Calculated properties

DFT-r2SCAN gives the TiGeN2O(010) surface (space group Cc, monoclinic) (9.0 Å thin film) a surface energy of 1.48 J/m2.
MACE-MPA-0 (machine-learned potential) predicts that V4Pd5 (space group I4/mmm, tetragonal) has a formation energy of -0.19 eV/atom.
PET-OMat-S (machine-learned potential) predicts that aluminum on the cobalt site (Al_Co) in HfCo4Ag (space group F-43m, cubic) (1-in-16 replacement) has a substitution energy of -0.87 eV.
DFT-PBEsol gives bismuth on the tellurium site (Bi_Te) in a sheet of Ag2TeI6 (1-in-4 replacement) a substitution energy of -0.91 eV.
DFT-r2SCAN predicts that CaSc4Ni5 (space group P4/mmm, tetragonal) has a density of states within about 0.2 eV of the Fermi level of 0.591 states/eV per atom.
PBE0-1/3 gives Pd substituting for Ca in cubic CaSiO3 perovskite (space group Pm-3m) (25% Pd) a net spin moment of the cell of 2 μB and a largest spin moment on one atom of 1.438 μB.
DFT-PBEsol predicts that the AuCu2NiSn2(100) surface (space group C2/m, monoclinic) (19.5 Å thin film) has a density of states within about 0.2 eV of the Fermi level of 0.384 states/eV per atom.
PBEsol+DMFT predicts that MoPd2 (space group Immm) has a largest lasting moment of a d shell in the paramagnet of 0.173 μB, a largest instantaneous moment of a d shell of 1.845 μB and a mass enhancement of the quasiparticles of 1.153.
DFT-PBEsol predicts that a (0001) film of TaRh3 (about 11 Å thick, with Co for the outermost Rh) has a magnetic moment of 0.40 μB/atom.
DFT-PBEsol predicts that CaNi2RuO6 (space group R3) (remark: doubtful) has a density of states within about 0.4 eV of the Fermi level of 0.585 states/eV per atom, a spin polarisation near the Fermi level of 4.63 % and a largest spin moment on one atom of 1.131 μB.
HSE12s predicts that a (100) film of Ba2MgAsSb (about 10 Å thick (on the ordered crystal's own axes), with Sr for the outermost Ba) has a calculated smallest direct gap of 1.210 eV.
DFT-PBEsol gives a neutral germanium antisite on the nickel site (Ge_Ni) (5-fold site) in La2Ni3IrGe4 (space group P4mm, tetragonal) (vs. pure elements, 30 atoms/cell) a formation energy of 0.41 eV.
DFT-PBEsol gives a (010) slab of Bi2O3 (bismuth oxide) (space group Pbcn, orthorhombic) (10.4 Å thin film) a surface energy of 0.27 J/m2.
DFT-PBEsol predicts that RbTlI2 (space group R3m, rhombohedral) has an electron effective mass of 0.35 m_e.
DFT-r2SCAN gives the RbMgBi(100) surface (space group P4/nmm, tetragonal) (9.9 Å thin film) a calculated smallest direct gap of 0.871 eV.
vdW-DF-cx gives Ba2In (space group Pnma, orthorhombic) a density of states within about 0.4 eV of the Fermi level of 1.108 states/eV per atom.
r2SCAN+rVV10 predicts that the Mn2IrAl(110) surface (space group F-43m, cubic) (8.3 Å thin film) has a surface energy of 2.09 J/m2.
DFT-r2SCAN gives oxygen on the nitrogen site (O_N) (site 2 of 8) in Mg3ZnSi4N8 (space group P1, triclinic) (O doping level: 12.5%) a calculated widest gap near the Fermi level of 2.817 eV and a calculated gap between filled and empty levels of 0.000 eV.
DFT-PBEsol gives V2WMo2 (space group R-3m, rhombohedral) a bulk modulus of 256 GPa.
DFT-HSE06 gives La4YSn3 (space group I4/mcm, tetragonal) a density of states within about 0.4 eV of the Fermi level of 0.861 states/eV per atom.
DFT-r2SCAN gives Ti4NbNi3Ge4 (space group Pm, monoclinic) a lattice constant a of 6.439 Å, a lattice constant b of 3.651 Å and a lattice constant c of 7.461 Å.
vdW-DF2 predicts that Ga4NP3 (space group P3m1, trigonal) (remark: doubtful: it includes the strain energy of another functional's geometry) has a formation energy of -0.19 eV/atom.
DFT-r2SCAN predicts that the WAl(001) surface (space group Fd-3m, cubic) (10.9 Å thin film) (remark: doubtful) has a density of states within about 0.2 eV of the Fermi level of 0.542 states/eV per atom.
DFT-PBEsol predicts that the Mg2Zr2Ti(110) surface (space group I4/mmm, tetragonal) (8.5 Å thin film) has a work function of 3.57 eV.